Calculated properties

According to scalar-relativistic r²SCAN, an isolated neutral Ge–Sr atom pair (different orbitals for different spins, lowest state found) has an expectation value of the S² operator with the atoms 0.3 Å apart of 2.00, an expectation value of the S² operator with the atoms 0.35 Å apart of 2.01, an expectation value of the S² operator with the atoms 0.4 Å apart of 2.01, an expectation value of the S² operator with the atoms 0.45 Å apart of 2.01, an expectation value of the S² operator with the atoms 0.5 Å apart of 2.01 and an expectation value of the S² operator with the atoms 0.6 Å apart of 6.01.

At the scalar-relativistic r²SCAN level, an isolated neutral Na–Tc atom pair (different orbitals for different spins, lowest state found) shows an expectation value of the S² operator with the atoms 1.1 Å apart of 2.02, an expectation value of the S² operator with the atoms 1.2 Å apart of 2.01, an expectation value of the S² operator with the atoms 1.3 Å apart of 2.03, an expectation value of the S² operator with the atoms 1.4 Å apart of 2.13, an expectation value of the S² operator with the atoms 1.5 Å apart of 2.19 and an expectation value of the S² operator with the atoms 1.6 Å apart of 2.30.

At the scalar-relativistic r²SCAN level, an isolated pair of neutral Cl and I atoms (lowest electronic state found, spin-unrestricted) shows an expectation value of the S² operator with the atoms 2 Å apart of 0.00 and an expectation value of the S² operator with the atoms 2.2 Å apart of 0.00.

At the scalar-relativistic r²SCAN level, an isolated neutral Li–Pd atom pair (different orbitals for different spins, lowest state found) shows an expectation value of the S² operator with the atoms 0.1 Å apart of 0.76, an expectation value of the S² operator with the atoms 0.125 Å apart of 0.76, an expectation value of the S² operator with the atoms 0.15 Å apart of 0.76, an expectation value of the S² operator with the atoms 0.2 Å apart of 0.76, an expectation value of the S² operator with the atoms 0.25 Å apart of 0.75 and an expectation value of the S² operator with the atoms 0.3 Å apart of 0.75.

According to scalar-relativistic r²SCAN, an isolated neutral Si–Hf atom pair (different orbitals for different spins, lowest state found) has an expectation value of the S² operator with the atoms 1.2 Å apart of 2.01, an expectation value of the S² operator with the atoms 1.3 Å apart of 2.01, an expectation value of the S² operator with the atoms 1.4 Å apart of 0.73, an expectation value of the S² operator with the atoms 1.5 Å apart of 0.58, an expectation value of the S² operator with the atoms 1.6 Å apart of 2.01 and an expectation value of the S² operator with the atoms 1.8 Å apart of 0.66.

According to scalar-relativistic r²SCAN, an isolated neutral Se–Rh atom pair (different orbitals for different spins, lowest state found) has an expectation value of the S² operator with the atoms 1.3 Å apart of 3.76, an expectation value of the S² operator with the atoms 1.4 Å apart of 3.76, an expectation value of the S² operator with the atoms 1.5 Å apart of 0.76, an expectation value of the S² operator with the atoms 1.6 Å apart of 0.76, an expectation value of the S² operator with the atoms 1.8 Å apart of 3.75 and an expectation value of the S² operator with the atoms 2 Å apart of 3.76.

According to scalar-relativistic r²SCAN, an isolated pair of neutral Sc and Cu atoms (lowest electronic state found, spin-unrestricted) has an expectation value of the S² operator with the atoms 1.8 Å apart of 2.01, an expectation value of the S² operator with the atoms 2 Å apart of 2.01 and an expectation value of the S² operator with the atoms 2.2 Å apart of 2.01.

According to scalar-relativistic r²SCAN, an isolated neutral Cr–Hg atom pair (different orbitals for different spins, lowest state found) has an expectation value of the S² operator with the atoms 2.2 Å apart of 12.01, an expectation value of the S² operator with the atoms 2.4 Å apart of 12.01 and an expectation value of the S² operator with the atoms 2.6 Å apart of 12.01.